When an O atom (bonded to 1 Ga and 2 Zn; 3.82 Å from the defect) at an O vacancy (charge +2; the missing O was bonded to 1 Ga and 3 Zn; nearest metals Zn at 2.3 Å, Zn at 2.4 Å, Zn at 2.7 Å, Ga at 3.0 Å and Ga at 3.5 Å) in amorphous gallium zinc oxide with an atomic Ga:Zn ratio of 1:2 is calculated with HSE06 on r²SCAN geometries (remark: such values missed their lab check; a learned potential made the glass), the ¹⁷O quadrupole coupling C_Q (eQV_zz/h) is 5.63 MHz.
When an O atom (bonded to 1 Ga and 3 Zn at 1.88 to 2.16 Å) in amorphous gallium zinc oxide with an atomic Ga:Zn ratio of 1:1 (pristine structure from quench run 7) is calculated with HSE06 on r²SCAN geometries (remark: such values missed their lab check; a learned potential made the glass), the ¹⁷O quadrupole coupling C_Q (eQV_zz/h) is -1.96 MHz.
When an O atom (bonded to 1 In and 3 Zn; 3.43 Å from the defect) at interstitial H (charge +1; as a hydroxyl; nearest metals Zn at 2.5 Å, Zn at 2.5 Å, In at 2.6 Å, Zn at 2.9 Å and Zn at 2.9 Å) in amorphous indium zinc oxide with an atomic In:Zn ratio of 1:1 is calculated with r2SCAN (remark: such values missed their lab check; a learned potential made the glass), the ¹⁷O quadrupole coupling C_Q (eQV_zz/h) is 3.21 MHz and the quadrupole asymmetry parameter η is 0.58.
When an O atom (bonded to 1 In, 1 Ga and 1 Zn; 3.26 Å from the defect) at an O vacancy holding two H (charge 0; as two H on metals; the missing O was bonded to 2 Ga and 2 Zn; nearest metals Zn at 1.9 Å, Ga at 2.0 Å, Ga at 2.1 Å, Zn at 2.4 Å and Zn at 3.4 Å) in a-InGaZnO (In:Ga:Zn = 1:3:2) is calculated with LAK on r²SCAN geometries (remark: such values missed their lab check; a learned potential made the glass), the ¹⁷O quadrupole coupling C_Q (eQV_zz/h) is 6.21 MHz.